Calculated properties

formula  symmetry  system  functional  remark  result
WCo6  I4/mmm  -  DFT-r2SCAN  doubtful  DOS within ~0.2 eV of E<sub>F</sub> 0.704 states/eV per atom
A-type Tb<sub>2</sub>O<sub>3</sub>  -  ε<sub>biax</sub> = +2% in the (0001) plane  DFT-PBEsol  doubtful: the cells may be in different spin or electronic states, so their differences needn't come from the stated change  DOS within ~0.2 eV of E<sub>F</sub> 2.467 states/eV per atom; E<sub>strained</sub> − E<sub>unstrained</sub> 6.275 meV/atom
tetragonal Nb<sub>4</sub>TiC<sub>4</sub>  I4/m, #87  -  DFT-PBEsol  -  DOS within ~0.2 eV of E<sub>F</sub> 0.488 states/eV per atom
AuZn2Pb  P4/mmm  on the lattice of AuZn2Ga  PBEsol+D3(BJ)  -  DOS within ~0.2 eV of E<sub>F</sub> 0.301 states/eV per atom; mean Fermi speed 10.55 10⁵ m/s
β-MoB  Cmcm, #63  ε_[010] = +0.8%, uniaxial  DFT-HSE06  doubtful: the k-mesh, or the interpolation on it, may be too coarse  DOS within ~0.2 eV of E<sub>F</sub> 0.350 states/eV per atom; mean Fermi speed 7.248 10⁵ m/s
trigonal AuPd<sub>2</sub>AgSn<sub>2</sub>  P3m1, #156  same cell size and shape as AuPd<sub>2</sub>NiSn<sub>2</sub>  DFT (LDA)  -  DOS within ~0.2 eV of E<sub>F</sub> 0.313 states/eV per atom
BaCaMn4As4  Pm  -1% biaxial strain in the (001) plane  DFT-PBEsol  -  DOS within ~0.2 eV of E<sub>F</sub> 0.708 states/eV per atom; largest atomic spin magnetic moment 2.767 μB; E<sub>strained</sub> − E<sub>unstrained</sub> 1.077 meV/atom; mean in-plane stress (negative in compression) -0.915 GPa
rutile VO2  P42/mnm  -1.5% uniaxial strain along [110]  DFT-PBEsol  -  DOS within ~0.2 eV of E<sub>F</sub> 0.496 states/eV per atom; spin polarization near the Fermi level 87.02 %; largest atomic spin magnetic moment 0.810 μB; E<sub>strained</sub> − E<sub>unstrained</sub> 3.375 meV/atom; uniaxial stress (tension positive) -7.431 GPa
orthorhombic Si<sub>2</sub>CGe  Pmc2<sub>1</sub>, #26  -1.5% (100) biaxial strain, out-of-plane dimension fixed  AM05  -  DOS within ~0.2 eV of E<sub>F</sub> 0.071 states/eV per atom; E<sub>strained</sub> − E<sub>unstrained</sub> 6.833 meV/atom; mean in-plane stress (negative in compression) -5.134 GPa
NbWCo4  F-43m  -  DFT-r2SCAN  -  DOS within ~0.2 eV of E<sub>F</sub> 0.904 states/eV per atom; spin polarization near the Fermi level 5.13 %; largest atomic spin magnetic moment 1.709 μB
tetragonal Ru<sub>2</sub>NiAl  P4/mmm, #123  -  PBEsol+SOC  -  DOS within ~0.2 eV of E<sub>F</sub> 0.937 states/eV per atom
hexagonal AgCu<sub>7</sub>  P-6m2, #187  9 GPa  DFT-r2SCAN  -  DOS within ~0.2 eV of E<sub>F</sub> 0.293 states/eV per atom
cubic Laves phase LaNi<sub>2</sub>  -  -  PBEsol+SOC  -  DOS within ~0.2 eV of E<sub>F</sub> 0.600 states/eV per atom
rhombohedral Ta<sub>3</sub>W<sub>5</sub>  R32, #155  -  TM  -  DOS within ~0.2 eV of E<sub>F</sub> 0.744 states/eV per atom
tetragonal Sc<sub>4</sub>CoCu<sub>3</sub>  P4/mmm, #123  ε<sub>biax</sub> = -2.4% in the (001) plane  DFT-r2SCAN  -  DOS within ~0.2 eV of E<sub>F</sub> 0.636 states/eV per atom; spin polarization near the Fermi level 2.17 %; μ<sub>orb</sub> of the most magnetic element 0.031 μB; mean in-plane stress (negative in compression) -3.253 GPa
MnRuBr6  C2/m  on the lattice of CuRuBr6  vdW-DF2  -  DOS within ~0.2 eV of E<sub>F</sub> 0.719 states/eV per atom; spin polarization near the Fermi level -20.18 %; largest atomic spin magnetic moment 3.986 μB
trigonal MoSn<sub>2</sub>S<sub>2</sub>Se<sub>4</sub>  P3m1, #156  6 GPa  DFT-HSE06  -  DOS within ~0.2 eV of E<sub>F</sub> 0.079 states/eV per atom
hexagonal La<sub>3</sub>Ag<sub>3</sub>Si<sub>2</sub>Ge  P-62m, #189  same cell size and shape as Gd<sub>3</sub>Ag<sub>3</sub>Si<sub>2</sub>Ge  DFT-HSE06  -  DOS within ~0.2 eV of E<sub>F</sub> 0.115 states/eV per atom
cubic Sc<sub>3</sub>Sn  Pm-3m, #221  same cell size and shape as Ti<sub>3</sub>Sn  DFT-r2SCAN  -  DOS within ~0.2 eV of E<sub>F</sub> 1.499 states/eV per atom; mean Fermi speed 2.257 10⁵ m/s; Voigt–Reuss–Hill shear modulus 52.09 GPa; E<sub>VRH</sub> 140.4 GPa; elastic stiffness c11 185.9 GPa; elastic stiffness c12 137.0 GPa
orthorhombic MoPd  Pmma, #51  -  DFT-HSE06  -  DOS within ~0.2 eV of E<sub>F</sub> 0.504 states/eV per atom; mean Fermi speed 5.870 10⁵ m/s
CaLaGeSn  Amm2  -  r2SCAN+SOC  -  DOS within ~0.2 eV of E<sub>F</sub> 0.625 states/eV per atom; mean Fermi speed 3.180 10⁵ m/s
monoclinic Hf<sub>2</sub>VS<sub>2</sub>Se<sub>4</sub>  Cm, #8  -  vdW-DF2  -  DOS within ~0.2 eV of E<sub>F</sub> 0.484 states/eV per atom; spin polarization near the Fermi level 79.73 %; largest atomic spin magnetic moment 1.189 μB
PdPt2Si4  R-3m  -0.8% biaxial strain in the (0001) plane  DFT-r2SCAN  -  DOS within ~0.2 eV of E<sub>F</sub> 0.307 states/eV per atom; E<sub>strained</sub> − E<sub>unstrained</sub> 2.081 meV/atom; mean in-plane stress (negative in compression) -2.615 GPa
rhombohedral Mn<sub>3</sub>Cr<sub>3</sub>Ge<sub>2</sub>  R32, #155  -  MS1  -  DOS within ~0.2 eV of E<sub>F</sub> 1.004 states/eV per atom